BaCaPb [P4/nmm] | PBEsol | min. optical phonon freq. at Γ (imag. as negative): 45.49 cm^-1
SrPbBi2 [P4/mmm] | PET-OMAD-S (machine-learned potential) | min. optical phonon freq. at Γ (imag. as negative): 43.30 cm^-1
K3GaH2F4 [C2/m] | PET-MAD-S 1.6 (machine-learned potential) (remark: without LO-TO splitting) | ω_max(Γ): 1785 cm^-1
Fe5Pt4Ni [Pmmm] | r²SCAN | theoretical bandgap energy: 0.00 eV
Y2Fe3RuGe4 [C222] | PBEsol | net spin moment: 0.15 Bohr magnetons per atom
BaZnPb2 [I4/mmm], +1.5% uniaxial strain along [110], other dimensions held | SOGGA11 | average DOS within approximately ±0.2 eV of the Fermi level: 0.497 states/eV per atom | elastic strain energy: 0.237 meV per atom | axial stress under uniaxial loading (tensile positive): 0.714 GPa
SrCu2O3 [Cmmm] | HSE06 | average DOS within approximately ±0.2 eV of the Fermi level: 0.216 states/eV per atom
Hg4SnS5 [R-3m], in the unit cell of Pb4SnS5 | PBEsol | theoretical bandgap energy: 0.00 eV
In2Ga2AlSb5 [I-4m2] | HSE06 | lattice parameter along the a axis: 6.298 Å | lattice constant b: 6.298 Å | lattice constant c: 31.62 Å | volumetric mass density: 5.322 g/cm³ | ⟨dNN⟩: 2.707 Å
Cu2GeS3 [Imm2] | r²SCAN | average DOS within approximately ±0.2 eV of the Fermi level: 0.070 states/eV per atom
Ag3Ga2AlSeS5 [P1] | PET-OMat-S (machine-learned potential) | V/N: 22.5 Å³ per atom
Xe [P6_3/mmc], pressure: 3 GPa | HSE06+D3 (remark: without LO-TO splitting) | ω_max(Γ): 80 cm^-1
Cs3KAg2Sb2 [Pm] | PBEsol | V/N: 38.5 Å³ per atom
TiMoCo6 [P-6m2], pressure: 4 GPa | LAK | average DOS within approximately ±0.2 eV of the Fermi level: 0.709 states/eV per atom
Cs2InI5 [P4/mmm] | PBEsol | theoretical lowest direct bandgap: 0.633 eV
BTe [Fmm2], applied [010]–[100] shear of +1.12% | GLLB-SC (remark: doubtful) | conduction-band effective mass: 0.31 m₀
Mg2Pb2SbPAs2 [P1] | PBEsol | V/N: 29.7 Å³ per atom
RbCrSe2O8 [P-3] | r²SCAN | net spin moment: 0.25 Bohr magnetons per atom
TiNb2 [Cmcm] | HSE06 | theoretical bandgap energy: 0.00 eV
Cs2InCrCl6 [Fm-3m] | PET-OMat-S (machine-learned potential) (remark: not the ground state) | min. optical phonon freq. at Γ (imag. as negative): 16.13 cm^-1
Cd4MnSe4Te [I-4] | r²SCAN+rVV10 | enthalpy of formation: -0.71 eV per atom
FeCoSn4 [I422] | MVS | average DOS within approximately ±0.2 eV of the Fermi level: 0.598 states/eV per atom | spin polarisation of the electronic states near the Fermi level: -47.03 % | largest local magnetic moment (spin contribution): 2.309 Bohr magnetons
C8H18N2O4 [C2/m] | AK13 (remark: doubtful) | conduction-band effective mass: 5.66 m₀
In5AlGa2PAs7 [Pm], (100)-plane biaxial strain: -3% | r²SCAN | V/N: 24.9 Å³ per atom
FeSi-type RhSn, pressure: 4.5 GPa | BEEF-vdW | average DOS within approximately ±0.2 eV of the Fermi level: 0.307 states/eV per atom
IrPtCo6Si4 [Pm], (001)-plane biaxial strain: +0.5% | PBEsol | average DOS within approximately ±0.4 eV of the Fermi level: 0.846 states/eV per atom | spin polarisation of the electronic states near the Fermi level: -14.01 % | largest local magnetic moment (spin contribution): 0.677 Bohr magnetons | elastic strain energy: 0.590 meV per atom | average of the two in-plane principal stresses (tension taken as positive): 1.590 GPa
V5InC2 [Immm] | PBEsol | average DOS within approximately ±0.2 eV of the Fermi level: 0.628 states/eV per atom | GH: 105.0 GPa | Hill Young's modulus EH: 271.3 GPa | Voigt-Reuss-Hill Poisson ratio ν_VRH: 0.292 | isotropic aggregate VP: 7.177 km s⁻¹ | isotropic aggregate VS: 3.891 km s⁻¹
Sc2ZrTiCo4 [P4/mmm] | r²SCAN (remark: doubtful) | net spin moment: 0.28 Bohr magnetons per atom
CS2 [P4_2/mnm] | rVV10 | theoretical lowest direct bandgap: 2.668 eV
Rh3Zn2Sb [P-3m1] | LDA | V/N: 14.1 Å³ per atom
RbLiIrF6 [P312] | r²SCAN (remark: doubtful: the run may have ended in a false, metastable or unconverged electronic or spin state) | min. optical phonon freq. at Γ (imag. as negative): -669.0 cm^-1
HgGa4As4Se [R3m] | PET-MAD-S 1.6+D3(BJ) (machine-learned potential) | c44: 30.47 GPa | Voigt-Reuss-Hill Poisson ratio ν_VRH: 0.263 | isotropic aggregate VP: 4.240 km s⁻¹ | isotropic aggregate VS: 2.403 km s⁻¹ | θD from the mean sound velocity: 277.5 K